First-principles data

| compound | theory | dTS(Br-Si), breaking bond [Å] | magnitude of the imaginary frequency at the transition state in the rigid-slab approximation [cm^-1] | total net Bader charge of the adsorbed species in the TS geometry [e] | zero-point energy correction to the forward activation energy [eV] |
|---|---|---|---|---|---|
| Br atom transfer from adsorbed SiBr4 to the Si-terminated C54-TiSi2(111) surface, leaving SiBr3* | rev-vdW-DF2 | 2.46 | 60 | -0.34 | -0.02 |